DFT results

DFT-HSE06 predicts that In on Si's site with added H near the interface of SiO2 on Si0.75Ge0.25(001) strained to Si (3.5 Å into the Si0.75Ge0.25 from interface 1) (remark: one site in one model; not checked against measurements) has a H passivation (binding) energy vs. interstitial H at 8.3 Å depth in Si0.75Ge0.25, EF − E_VBM = 0 in Si0.75Ge0.25, positive if bound of 1.09 eV, a binding energy of H (positive for bound) referenced to the H interstitial 8.3 Å deep in Si0.75Ge0.25, EF at midgap of Si0.75Ge0.25 of 1.09 eV and a binding energy of H (positive for bound) referenced to the H interstitial 8.3 Å deep in Si0.75Ge0.25, EF at the conduction-band minimum of Si0.75Ge0.25 of 0.17 eV.